Crystal	Space group	Case	Theory	Remark	Result
amorphous In-Ga-Zn-O (In:Ga:Zn = 1:1:4)	-	Ga atom (neighbours O at 1.87, 1.88, 1.94, 1.96 and 2.09 Å; nearest metal Zn at 2.98 Å), pristine, quenched model 1	LAK ΔSCF on r2SCAN geometries	not checked against measurements; a learned potential made the glass	core-level Ga 2p binding-energy shift (relative to its element's mean in the defect-free film) -0.04 eV
HfSiO4	I4_1/amd, no. 141	B_Si center, charge +1, spin 1, about C2v symmetry, nucleus: B with 4 O at 1.41 to 1.55 Å, part of the defect, 1.55 Å from the atom with the most spin	DFT-HSE06	a lower, rearranged state exists; in a test radical the isotropic part was over 25% off the all-electron value	principal ¹¹B hyperfine value (smallest in size) -17.6 MHz; principal ¹¹B hyperfine value (middle in size) -17.8 MHz; principal ¹¹B hyperfine value (largest in size) -21.5 MHz; core-polarization part of the isotropic ¹¹B hyperfine coupling 1.83 MHz
Pb2ZrTiO6	R3m, no. 160	S_O center, at the 9b lattice site, whose 1 titanium and 1 zirconium neighbours lie at a mean distance of 2.05 Å, chemical potentials fixed at their elemental values	DFT-HSE06	not checked against measurements	formation energy with Fermi level in mid gap 3.21 eV; most stable charge with Fermi level in mid gap 0.00 e; formation energy with Fermi level at valence band top (charge 0) 3.21 eV
gas-phase unimolecular decomposition of the SnCl4(NH3) cation to SnCl3(NH3) + Cl⁺	-	-	ωB97M-V//ωB97X-D3(BJ)	not checked against measurements	dissociation energy at 0 K 6.38 eV
O-precovered Ru(0001) (0.25 ML, hcp sites, 2×2)	-	C atom (in CH3; bonded to 3 H, and to Ru of the surface; one of 2 alike) of reacted InMe3 (split into CH3In (on Ru) and 2 × CH3 (on Ru)), θ = 0.99 nm⁻²	RPBE ΔSCF on r2SCAN+rVV10 geometries	its lab check passed, but had no case like this; other products may be lower	core-level C 1s binding energy (from the Fermi level, calibrated to one measured line) 282.67 eV
β-Si3N4	P63/m	N on Si's site, charge +2, spin 1/2, about Cs symmetry, nucleus: N with 3 Si at 1.72 to 1.73 Å, 2.8 Å from the atom with the most spin, mean of 2 alike	DFT-HSE06	-	net p spin on the atom (in its PAW sphere) 0.012 electrons
the gas-phase reaction Ga(iPrCp)3 → Ga(iPrCp)2 + iPrCp	-	-	a collision-limit estimate on PBE0-D3(BJ)	not checked against measurements; a species has a lower, rearranged form	log10 of an upper bound on the high-pressure rate constant in s⁻¹ (200 °C) -5.3; log10 of an upper bound on the high-pressure rate constant in s⁻¹ (300 °C) -0.4; log10 of an upper bound on the high-pressure rate constant in s⁻¹ (400 °C) 3.0
first transition state for Si-N bond breaking in silicon nitride wet etching (cluster model Si(NH2)3-NHSiH3, aqueous, H2O attack assisted by HF)	-	3 further explicit waters, etchant at 1 mol/L, associative path; at this point: Si-O forms	B3LYP-D4/C-PCM	-	Si-N distance (bond to the leaving group) 1.709 Å; magnitude of the imaginary frequency 110 cm-1; Si-O distance (forming bond) 2.325 Å; angle between the forming bond and the bond to the leaving group 85 degrees
Y-doped wurtzite Al0.67Sc0.33N with Y on 2.08% of cation sites	-	zero stress, one Al31Sc16YN48 special quasirandom structure (SQS)	DFT (LDA)	not checked against measurements	lattice constant a 3.262 Å; lattice constant c 4.920 Å
BaNiSn3	I4mm, no. 107	r2SCAN-relaxed structure	PBEsol + Boltzmann transport with a constant mean free path	the same calculation in r2SCAN missed its lab check	ordinary weak-field Hall coefficient at 295 K (negative if electron-like) (field along a) 1.24 ×10⁻¹⁰ m³/C; ordinary weak-field Hall coefficient at 295 K (negative if electron-like) (field along c) 3.32 ×10⁻¹⁰ m³/C; ordinary weak-field Hall coefficient at 295 K (negative if electron-like) (averaged over directions) 1.93 ×10⁻¹⁰ m³/C
4H-SiC	-	N_i center, 4H polytype, charge -1, C1 symmetry, local vibrational mode: the highest of 2, an asymmetric C-N-Si stretch	DFT-r2SCAN	-	harmonic wavenumber 1310 cm-1; harmonic wavenumber (¹⁵N in place of ¹⁴N at the defect's N) 1282 cm-1; harmonic wavenumber (¹³C in place of ¹²C at a C 1.44 Å from the defect's N) 1297 cm-1
bare C54-TiSi2(001)	-	surface Si atom (bonded to 4 Ti and 3 Si, and to Si of the adsorbate; level with the adsorbate-free surface's top heavy atom) beside reacted SiH2(NHtBu)2 (split into C8H21N2Si (on Si and Ti) and H (on Si)), coverage 0.64 per nm²	r2SCAN on r2SCAN+rVV10 geometries	the thin slab distorts; the surface is metastable, as it has a lower form; other products may be lower	Bader charge of Si (ground state) -0.38 e; Bader charge of Si (with the core hole, counting its charge) -1.40 e